| crystal | method | remark | result |
|---|---|---|---|
| GB diffusion of Al in the Σ5 (310)[001] symmetric tilt GB of fcc Cu | r2SCAN | this method missed its lab check; may depend on the cell's width | activation enthalpy of diffusion in the [1-30] direction, including any defect formation enthalpy 1.17 eV; change in diffusion activation energy from bulk to boundary (direction of lowest activation energy) -0.97 eV; Qgb,min − Q_bulk + E_seg -1.16 eV |
| diffusion of O along the Σ11 (113)[1-10] symmetric tilt GB in fcc Rh | RPBE | the same calculation in r2SCAN missed its lab check | activation enthalpy of diffusion in the [1-10] direction, including any defect formation enthalpy 0.57 eV; activation enthalpy of diffusion in the [33-2] direction, including any defect formation enthalpy 1.26 eV; change in diffusion activation energy from bulk to boundary (direction of lowest activation energy) -0.77 eV; Qgb,min − Q_bulk + E_seg -1.32 eV |